Calculated properties

crystal & theory & remark & reaction energy (each species adsorbed separately) [eV] \\
\hline
the reaction CH3N(C)CH3* + O* → CH3N(C)CH2* + OH* on Ru(0001) & r2SCAN+rVV10//rev-vdW-DF2 & not checked against measurements & 0.75 \\